Computed values

Calculations on YScAlN3 in Amm2 (at 12 GPa) with rVV10 yield a calculated band-gap energy of 0.36 eV.